Simulation summary

## beta-SnSe (space group Cmcm)
r2SCAN+rVV10 results
valence-band density-of-states effective mass: 0.24 m₀
effective DOS Nv (T = 300 K): 2.9e+18 cm^-3
valence-band separation Ev1 − Ev2: 0.94 eV

## Na2IrO6H6 (space group P-1)
r2SCAN+rVV10 results
valence-band density-of-states effective mass: 7.6 m₀
effective DOS Nv (T = 300 K): 5.2e+20 cm^-3
splitting between the top valence band and the next same-spin band: 0.22 eV

## TaCoS4 (space group Pmn21)
r2SCAN+rVV10 results
valence-band density-of-states effective mass: 2.1 m₀
effective DOS Nv (T = 300 K): 7.6e+19 cm^-3
valence-band separation Ev1 − Ev2: 0.01 eV

## CdC12N2H10Br2 (space group P-1)
r2SCAN+rVV10 results
valence-band density-of-states effective mass: 4.3 m₀
effective DOS Nv (T = 300 K): 2.2e+20 cm^-3
valence-band separation Ev1 − Ev2: 0.00 eV

## GdSbBr6 (space group C2)
r2SCAN+rVV10 results
valence-band density-of-states effective mass: 3.2 m₀
effective DOS Nv (T = 300 K): 1.5e+20 cm^-3
splitting between the top valence band and the next same-spin band: 0.74 eV
energy offset to the valence-band maximum of the other spin channel: 0.01 eV

## GaVSe3 (space group P21/m)
r2SCAN+rVV10 results
valence-band density-of-states effective mass: 1.9 m₀
effective DOS Nv (T = 300 K): 6.4e+19 cm^-3
splitting between the top valence band and the next same-spin band: 0.20 eV

## LiTlSnS2 (space group C2/m)
r2SCAN+rVV10 results
valence-band density-of-states effective mass: 0.59 m₀
effective DOS Nv (T = 300 K): 1.1e+19 cm^-3
valence-band separation Ev1 − Ev2: 0.63 eV

## MnCl2F (space group C2/m)
r2SCAN+U results
valence-band density-of-states effective mass: 9.4 m₀
effective DOS Nv (T = 300 K): 7.3e+20 cm^-3
splitting between the top valence band and the next same-spin band: 0.89 eV

## UB2O6 (space group C2/c)
r2SCAN+rVV10 results
valence-band density-of-states effective mass: 6.3 m₀
effective DOS Nv (T = 300 K): 3.9e+20 cm^-3
valence-band separation Ev1 − Ev2: 0.00 eV

## HgPuO8Te2 (space group C2/m)
r2SCAN+rVV10 results
valence-band density-of-states effective mass: 14 m₀
effective DOS Nv (T = 300 K): 1.4e+21 cm^-3
splitting between the top valence band and the next same-spin band: 0.00 eV

## Pb2CaO2Cl2 (space group C2/m)
r2SCAN+rVV10 results
valence-band density-of-states effective mass: 6.1 m₀
effective DOS Nv (T = 300 K): 3.8e+20 cm^-3
valence-band separation Ev1 − Ev2: 0.51 eV

## C16H14K2N6O5 (space group C2)
r2SCAN+rVV10 results
valence-band density-of-states effective mass: 11 m₀
effective DOS Nv (T = 300 K): 8.8e+20 cm^-3
valence-band separation Ev1 − Ev2: 0.02 eV

## NaClF6 (space group C2/m)
r2SCAN+rVV10 results
valence-band density-of-states effective mass: 5.0 m₀
effective DOS Nv (T = 300 K): 2.8e+20 cm^-3
valence-band separation Ev1 − Ev2: 1.47 eV

## PuSeBr (space group Pmmn)
r2SCAN+rVV10 results
valence-band density-of-states effective mass: 17 m₀
effective DOS Nv (T = 300 K): 1.8e+21 cm^-3
splitting between the top valence band and the next same-spin band: 0.00 eV

## YSeCl (space group Pmmn)
r2SCAN+rVV10 results
valence-band density-of-states effective mass: 1.5 m₀
effective DOS Nv (T = 300 K): 4.6e+19 cm^-3
valence-band separation Ev1 − Ev2: 0.13 eV

## FeGeOSe (space group Pca21)
r2SCAN+rVV10 results
valence-band density-of-states effective mass: 2.9 m₀
effective DOS Nv (T = 300 K): 1.3e+20 cm^-3
splitting between the top valence band and the next same-spin band: 0.00 eV

## C9H6N3O7Tb (space group P-1)
r2SCAN+rVV10 results
valence-band density-of-states effective mass: 11 m₀
effective DOS Nv (T = 300 K): 9e+20 cm^-3
valence-band separation Ev1 − Ev2: 0.01 eV

## Mn5AgCl12 (space group C2/m)
r2SCAN+U+rVV10 results
valence-band density-of-states effective mass: 8.6 m₀
effective DOS Nv (T = 300 K): 6.3e+20 cm^-3
splitting between the top valence band and the next same-spin band: 0.00 eV

## C9H10HoN3O9 (space group P-1)
r2SCAN+rVV10 results
valence-band density-of-states effective mass: 9.0 m₀
effective DOS Nv (T = 300 K): 6.7e+20 cm^-3
valence-band separation Ev1 − Ev2: 0.08 eV

## Co5NiMgO12 (space group P1)
r2SCAN+U+rVV10 results
valence-band density-of-states effective mass: 6.1 m₀
effective DOS Nv (T = 300 K): 3.8e+20 cm^-3
splitting between the top valence band and the next same-spin band: 0.00 eV

## SnCaCl4 (space group C2/m)
r2SCAN+rVV10 results
valence-band density-of-states effective mass: 2.6 m₀
effective DOS Nv (T = 300 K): 1e+20 cm^-3
valence-band separation Ev1 − Ev2: 1.53 eV

## KS6Br (space group P-1)
r2SCAN+rVV10 results
valence-band density-of-states effective mass: 3.2 m₀
effective DOS Nv (T = 300 K): 1.5e+20 cm^-3
valence-band separation Ev1 − Ev2: 0.05 eV

## V2O5 (space group Cmcm)
r2SCAN+rVV10 results
valence-band density-of-states effective mass: 17 m₀
effective DOS Nv (T = 300 K): 1.7e+21 cm^-3
valence-band separation Ev1 − Ev2: 0.00 eV

## TaO2Cl (space group Cmcm)
r2SCAN+rVV10 results
valence-band density-of-states effective mass: 4.1 m₀
effective DOS Nv (T = 300 K): 2.1e+20 cm^-3
valence-band separation Ev1 − Ev2: 0.02 eV

## HfPdSe2 (space group P21/c)
r2SCAN+rVV10 results
valence-band density-of-states effective mass: 0.83 m₀
effective DOS Nv (T = 300 K): 1.9e+19 cm^-3
valence-band separation Ev1 − Ev2: 0.27 eV

## CrICl2 (space group C2/m)
r2SCAN+U+rVV10 results
valence-band density-of-states effective mass: 5.5 m₀
effective DOS Nv (T = 300 K): 3.2e+20 cm^-3
splitting between the top valence band and the next same-spin band: 0.05 eV

## CuSnAsSe3 (space group P21/m)
DFT (r2SCAN) results
valence-band density-of-states effective mass: 1.3 m₀
effective DOS Nv (T = 300 K): 3.6e+19 cm^-3
valence-band separation Ev1 − Ev2: 0.23 eV

## BiSbTe3 (space group P2/m)
r2SCAN+rVV10 results
valence-band density-of-states effective mass: 0.17 m₀
effective DOS Nv (T = 300 K): 1.8e+18 cm^-3
valence-band separation Ev1 − Ev2: 0.94 eV

## Ga2Br2Cl (space group P-1)
r2SCAN+rVV10 results
valence-band density-of-states effective mass: 1.1 m₀
effective DOS Nv (T = 300 K): 2.7e+19 cm^-3
valence-band separation Ev1 − Ev2: 0.74 eV

## pakhomovskyite (Co3(PO4)2·8H2O)
r2SCAN+U+rVV10 results
valence-band density-of-states effective mass: 7.9 m₀
effective DOS Nv (T = 300 K): 5.5e+20 cm^-3
splitting between the top valence band and the next same-spin band: 0.32 eV
energy offset to the valence-band maximum of the other spin channel: 0.40 eV

## YSmS2I2 (space group Pmm2)
r2SCAN+rVV10 results
valence-band density-of-states effective mass: 1.8 m₀
effective DOS Nv (T = 300 K): 6.1e+19 cm^-3
valence-band separation Ev1 − Ev2: 0.04 eV

## NaTaOCl4 (space group C2)
r2SCAN+rVV10 results
valence-band density-of-states effective mass: 12 m₀
effective DOS Nv (T = 300 K): 1e+21 cm^-3
valence-band separation Ev1 − Ev2: 0.06 eV